DFT results

NbPt8 (I4/mmm) by GGA-PBEsol => lowest Γ-point phonon frequency excluding acoustic modes (imaginary reported as negative) 91.55 cm-1